Calculations on Ba2PdPt3Zn4 (P-4m2) with DFT-r2SCAN yield an occupation n_3d per Zn atom of 10 and a Zn 3d-band center vs. E_F (occupied states) of -7.28 eV.

With r2SCAN+rVV10, we obtain for Rb3ScBi2 (Ibam) a hole eff. mass (c direction) of 0.40 mₑ, a m_h* (∥ a) of 0.95 mₑ and a m_h* along b of 36 mₑ.